{"compound": "C", "space_group": "Fd-3m", "system": "interstitial Ru", "method": "DD-RSH-CAM", "remark": "a lower state may be missing; not converged with the cell's size; less sure for a partly filled d or f shell; this method missed its lab check", "(+1/+2) double donor level above the valence band [eV]": 1.25, "(+1/+2) double donor level below the conduction band [eV]": 4.31, "(0/+1) donor level above the valence band [eV]": 2.48, "(0/+1) donor level below the conduction band [eV]": 3.08, "(-1/0) acceptor level above the valence band [eV]": 3.80, "(-1/0) acceptor level below the conduction band [eV]": 1.76}
{"compound": "gaseous LaF2", "system": "name: lanthanum difluoride", "method": "ωB97M-V without VV10//ωB97X-D3(BJ)", "remark": "not checked against measurements", "static isotropic electronic polarizability α_iso [Å3]": 21.9}
{"compound": "surface reaction RuO(CH3)F3* + H* ⟶ RuOF3* + CH4* on the Ru(0001) slab", "method": "harmonic transition-state theory on optB88-vdW//rev-vdW-DF2", "remark": "the same calculation in rev-vdW-DF2 missed its lab check on barriers; a much lower path may exist; the saddle is mainly another motion than the bond's breaking", "log₁₀(k1/s⁻¹), forward step, per site with θ = 1 for each adsorbed reactant, T = 200 °C": 0.7, "log₁₀(k1/s⁻¹), forward step, per site with θ = 1 for each adsorbed reactant, T = 300 °C": 3.0, "log₁₀(k1/s⁻¹), forward step, per site with θ = 1 for each adsorbed reactant, T = 400 °C": 4.5, "log10(k_rev/s⁻¹) at 300 °C, per site at unit coverages": -0.9}
{"compound": "monoclinic hafnium(IV) oxide", "system": "nearest-neighbor N_i–H_i pair, net spin moment: 0 μB for charge +2, 1 μB for charge +1, metastable defect configuration for charge +1", "method": "DD-r2SCAN", "remark": "one charge is never the lowest (negative U); from an extrapolated curve; such barriers missed their lab check, and real ones can be far lower", "height of the crossing point above the initial-state minimum in the configuration coordinate diagram, electron capture at q = +2 [eV]": 0.00, "nonradiative electron capture barrier in the Marcus approximation, charge state +2 before capture [eV]": 0.00}
{"compound": "P21/c Hf0.5Zr0.5O2 co-doped with 12.5% V on the cation sublattice and 6.25% N on the anion sublattice", "system": "zero stress, one Hf14Zr14V4O60N4 special quasirandom structure (SQS)", "method": "r2SCAN", "remark": "not checked against measurements", "mean high-frequency relative permittivity": 5.06}
{"compound": "pristine RuAl(110)", "system": "F atom (in C2H6FSi; bonded to Si, and to Ru of the surface) of reacted SiMe3F (split into C2H6FSi (on Ru) and CH3 (on Ru)), surface coverage 1.00 nm⁻²", "method": "RPBE ΔSCF on r2SCAN+rVV10 geometries", "remark": "its lab check passed, but had no case like this; other products may be lower", "Fermi-referenced F 1s XPS binding energy calibrated to a single measured peak [eV]": 685.04}
{"compound": "single Rh atom on freestanding 1T-PtSe2 monolayer with one Se vacancy in the top Se layer", "system": "deposited from above, final relaxed position", "method": "r2SCAN+rVV10", "remark": "this method missed its lab check", "height relative to the layer mid-plane (negative below) [Å]": 1.31}
{"compound": "amorphous In-Ga-Zn oxide (In:Ga:Zn = 1:1:2)", "system": "In atom (bonded to 6 O; 2.80 Å from the defect) at interstitial H (charge +1; as a hydroxyl; nearest metals Zn at 2.3 Å, In at 2.6 Å, In at 2.8 Å, Ga at 2.8 Å and Zn at 3.3 Å)", "method": "r2SCAN", "remark": "such values missed their lab check, which had only other elements; a learned potential made the glass", "¹¹⁵In nuclear quadrupole coupling constant (C_Q) [MHz]": 297, "electric field gradient asymmetry parameter": 0.73}
{"compound": "monoclinic indium gallium zinc oxide (InGaZnO4)", "space_group": "P2/m", "system": "P_O defect, Ga and Zn ordered in rows, charge 0, spin 1/2, on the O site with 2 Ga and 2 Zn at a mean 2.03 Å, about Cs symmetry, nucleus: O with 1 Zn at 1.97 Å and 3 In at 2.15 to 2.17 Å, 3.03 Å from the atom with the most spin", "method": "PBEsol on HSE06 geometries", "remark": "this charge is never the stable one", "isotropic ¹⁷O hyperfine constant A_iso [MHz]": -27.0, "anisotropic ¹⁷O hyperfine coupling constant b (A∥ = a + 2b) [MHz]": -7.49, "oxygen-17 quadrupole coupling constant (QCC) [MHz]": 0.98, "spin density integrated over the atom's Voronoi cell [electrons]": 0.052}
{"compound": "gas-phase reaction Ta(NEt)I3 → Ta(NEt)I2 + I", "method": "a collision-limit estimate on CCSD(T)//PBE0-D3(BJ)", "remark": "not checked against measurements", "log10 of an upper bound on the high-pressure rate constant in s⁻¹ at 200 °C": -19.2, "log10 of an upper bound on the high-pressure rate constant in s⁻¹ at 300 °C": -12.7, "log10 of an upper bound on the high-pressure rate constant in s⁻¹ at 400 °C": -8.2}
{"compound": "β-Si3N4(0001) with 6.0 NH2 and 6.0 NH per nm²", "system": "reaction N-SiH2I* + H → N-SiH2* + HI (ligand's removal by a hydrogen atom; following N-H* + SiH2I2 → N-SiH2I* + HI; the grafted Si is bonded to one NH of the surface), 1.50 nm² cell", "method": "HSE06-D3(BJ)//r2SCAN+rVV10", "calculated thin-slab band gap including surface states before the reaction [eV]": 4.44, "vacuum-referenced highest occupied level of the unreacted slab [eV]": -5.41, "pre-reaction slab LUMO (vs. vacuum) [eV]": -0.97, "calculated band gap of the thin slab after the reaction step (surface states included, any gas-phase product removed) [eV]": 2.70, "post-reaction HOMO level of the slab relative to E_vac (any gaseous by-product removed) [eV]": -4.71, "vacuum-aligned lowest empty level of the slab after reaction and purge of any gaseous product [eV]": -2.01}
{"compound": "RhH(CO)2 → Rh(CO)2 + H (gas phase)", "method": "PBE0-D3(BJ)//ωB97X-D3(BJ)", "remark": "not checked against measurements", "bond dissociation energy (BDE) at 0 K [eV]": 2.78}
{"compound": "initially bare Cu(110), after adsorbing 5.6 F per nm²", "system": "0.72 nm² cell", "method": "rev-vdW-DF2//r2SCAN+rVV10", "remark": "r2SCAN+rVV10 missed its lab check on level shifts", "electron work function [eV]": 6.58, "Φ(modified) − Φ(unmodified) [eV]": 1.85}
{"compound": "SiIOH(ads) → OH(ads) + SiI(ads) on Si-terminated t-MoSi2(112)", "method": "optB88-vdW//rev-vdW-DF2", "remark": "not checked against measurements; the surface itself rearranges", "energy of reaction with all species adsorbed separately [eV]": -0.16}
{"compound": "lone Ti atom on a substrate-free pristine 1H-WSe2 single layer", "system": "at the preferred binding site", "method": "r2SCAN+rVV10", "remark": "a lower state that displaces an atom of the sheet isn't counted", "out-of-plane distance from the centre plane of the sheet [Å]": 0.00, "QTAIM charge of Ti [e]": 1.39, "atomic moment of titanium by Hirshfeld analysis [μ_B]": 0.00, "total magnetisation [μ_B]": 0, "minimum Ti–Se distance [Å]": 2.39, "minimum Ti–W distance [Å]": 2.40}
{"compound": "gas-phase reaction ZnHI⁻ → ZnH⁻ + I", "method": "ωB97M-V//ωB97X-D3(BJ)", "remark": "not checked against measurements", "ΔE_diss(0 K) [eV]": 3.02}
{"compound": "amorphous In-Ga-Zn-O (In:Ga:Zn = 1:1:4)", "system": "O atom (bonded to 3 In and 1 Zn at 2.01 to 2.21 Å), quenched structure 4, no defects", "method": "r2SCAN with semicore states", "remark": "such values missed their lab check; a learned potential made the glass", "¹⁷O quadrupole coupling constant (C_Q) [MHz]": 1.66}
{"compound": "oxidative addition PtCl2(CO)2(g) + CH4(g) → PtH(CH3)Cl2(CO)2(g)", "method": "transition-state theory with Eckart tunneling on ωB97M-V//ωB97X-D3(BJ)", "remark": "this method missed its lab check on rates; may be far slower at low pressure", "log10 k_HPL at 100 °C (k in cm³/molecule/s)": -42.5, "log10 k_HPL at 200 °C (k in cm³/molecule/s)": -36.1, "log10 k_HPL at 300 °C (k in cm³/molecule/s)": -31.9, "log10 k_HPL at 400 °C (k in cm³/molecule/s)": -29.0}
{"compound": "the gas-phase reaction cyclo[C(CH3)CH2CH2CHCHCH] → cyclo[C(CH3)CH2CHCHCHCH] + H", "method": "ωB97M(2)//PBE0-D3(BJ)", "heat of reaction, ΔH, at 298 K [kJ/mol]": 316.1}
{"compound": "In2O3 in the amorphous phase", "system": "In atom (bonded to 5 O; 3.67 Å from the defect) at interstitial H (charge -1; as H on metal; nearest metals In at 1.8 Å, In at 2.0 Å, In at 2.8 Å, In at 3.2 Å and In at 3.3 Å)", "method": "HSE06 on r2SCAN geometries", "remark": "such values missed their lab check, which had only other elements; a learned potential made the glass; usually not the lowest form at this charge", "¹¹⁵In nuclear quadrupole coupling constant (C_Q) [MHz]": 130}
{"compound": "hydroxylated β-Ga2O3(010) (terminal OH: 5.8 nm⁻², bridging OH: 5.8 nm⁻²) after 5.8 OH → Cl substitutions per nm²", "system": "reaction OH(surface) + HCl(g) → Cl(surface) + H2O(g), 1.37 nm² slab cell", "method": "rev-vdW-DF2//r2SCAN+rVV10", "remark": "not checked against measurements", "coverage-averaged reaction energy, 0 → this coverage [eV]": -0.34, "ΔEr averaged over the coverage interval starting at 2.9 nm⁻² and ending at this coverage [eV]": -0.15}
{"compound": "V_O with added H near the a-Al2O3/a-InGaZnO4 interface", "system": "at a depth of 2.4 Å in amorphous InGaZnO4 from interface 1", "method": "HISS", "remark": "one site in one model; a nearby site is lower; a lower state of another sort isn't counted; a lower structure may be missing; the passivant doesn't stay bonded at the defect; its depth differs with its charge; not checked against measurements", "dissociation energy for release of a free H atom, defect charge q = +2 in both initial and final states [eV]": 1.40}
{"compound": "Ni2Al3", "space_group": "P-3m1", "system": "Co on Al's site, the 2d Al site", "method": "RPBE", "local magnetic moment of the Co defect atom, positive when parallel to the cell's total moment [μ_B]": 1.60}
{"compound": "wurtzite gallium mononitride", "system": "N_Ga defect, charge +3, spin 1/2, about Cs symmetry, nucleus: N with 4 Ga at 1.93 to 1.96 Å, 2.98 Å from the atom with the most spin, mean of 2 alike", "method": "PBEsol on HSE06 geometries", "¹⁴N isotropic hyperfine coupling constant [MHz]": 2.87, "¹⁴N anisotropic hyperfine constant b (A∥ = a + 2b) [MHz]": 3.24, "quadrupolar coupling constant CQ for nitrogen-14 [MHz]": 0.30, "spin density integrated over the atom's Voronoi cell [electrons]": 0.061}
{"compound": "amorphous In-Ga-Zn oxide (In:Ga:Zn = 2:2:1)", "system": "11 O atoms (those within 4 Å of the defect) at interstitial H (charge -1; as H on metal; nearest metals Ga at 1.6 Å, In at 2.7 Å, Zn at 2.8 Å, In at 3.1 Å and Ga at 3.5 Å)", "method": "r2SCAN", "remark": "not checked against measurements; a learned potential made the glass; usually not the lowest form at this charge; includes a lasting rearrangement of the glass; without the cell's charged background, about 0.2 eV higher per unit of positive charge", "average initial-state O 1s BE shift vs. the same atoms in the defect-free cell [eV]": 0.01}
{"compound": "substrate-free ZrO2 film 5 cation layers thick, cut parallel to the (111) plane of the monoclinic P21/c crystal", "system": "2 Cl in place of one O, substitution density 1 per 49 Å² on each surface", "method": "one-shot HSE06 on r2SCAN+rVV10 orbitals and geometries", "remark": "this method missed its lab check; the k-mesh can miss a band edge", "depth of the bulk valence band maximum below the higher of the two surface vacuum levels [eV]": 9.31, "bulk-referenced ionization potential on the side with the lower vacuum level [eV]": 8.94}
{"compound": "strontium- and germanium-codoped wurtzite AlN, with 12.5% and 12.5% of cation sites occupied, respectively", "system": "no applied stress, one SQS realization with cell contents Al36Sr6Ge6N48, uniformly poled (one domain)", "method": "PBEsol", "remark": "the same calculation in r2SCAN+rVV10 missed its lab check", "d33 [pm/V]": 5.9, "d31 [pm/V]": -2.6, "d15 [pm/V]": -4.9, "thin-film piezoelectric coefficient d33,f along c, substrate-clamped [pm/V]": 4.24}
{"compound": "gaseous chlorodimethylaluminium dimer ([AlMe2Cl]2)", "system": "Al atom (bonded to 2 C and 2 Cl; one of 2 alike), isolated molecule", "method": "r2SCAN ΔSCF on r2SCAN+rVV10 geometries", "remark": "its lab check passed, but lacked some of these elements; its calibration, in a metal, may not carry over", "Al 2p3/2 CEBE (vs. vacuum, calibrated to one measured line) [eV]": 80.08}
{"compound": "the reaction Mo((CH3)3CNH)((CH3)3CN)(NH3)* → Mo((CH3)3CN)2(NH3)* + H* on Mo/N-terminated β-Mo2N(001)", "method": "harmonic transition-state theory on rev-vdW-DF2", "remark": "this method missed its lab check on barriers; the program warned about an electronic state; the barrier may be too low, as DFT didn't follow the whole path", "200 °C forward rate constant, log10(k/s⁻¹)": 4.2, "300 °C forward rate constant, log10(k/s⁻¹)": 5.8, "400 °C forward rate constant, log10(k/s⁻¹)": 6.9, "log10(k_rev/s⁻¹) at 300 °C, per site at unit coverages": 2.2}
{"compound": "Er-substituted polar orthorhombic ZrO2 with Er on 6.25% of cation sites and 1.56% of the O sites vacant to compensate it", "system": "(001) film, -2% biaxial strain, Zr30Er2O63 SQS cell, single domain, axis 1 = long axis, axis 3 ∥ P (fluorite reference)", "method": "r2SCAN", "remark": "not checked against measurements", "elastic stiffness coefficient c11 (Voigt notation) [GPa]": 409, "elastic stiffness coefficient c22 (Voigt notation) [GPa]": 383, "elastic stiffness coefficient c33 (Voigt notation) [GPa]": 404, "elastic stiffness coefficient c23 (Voigt notation) [GPa]": 145, "elastic stiffness coefficient c13 (Voigt notation) [GPa]": 132, "elastic stiffness coefficient c12 (Voigt notation) [GPa]": 188}
{"compound": "rutile TiO2", "space_group": "P42/mnm", "system": "Ga on Ti's site, charge +1, spin 1, about Cs symmetry, nucleus: O with 2 Ti at 1.89 to 1.99 Å and 1 Ga at 1.97 Å, 2.77 Å from the atom with the most spin, mean of 2 alike", "method": "DD-PBE0 on HSE06 geometries", "isotropic ¹⁷O hyperfine constant A_iso [MHz]": -2.66, "anisotropic ¹⁷O hyperfine coupling constant b (A∥ = a + 2b) [MHz]": 1.76, "oxygen-17 quadrupole coupling constant (QCC) [MHz]": -2.86, "spin density integrated over the atom's Voronoi cell [electrons]": 0.037}
{"compound": "the gas-phase dissociative ionization e⁻ + MoFCl3 → MoCl3 + F⁺ + 2 e⁻", "method": "r2SCAN-D4//ωB97X-D3(BJ)", "remark": "not checked against measurements", "thermochemical threshold at 0 K [eV]": 22.39}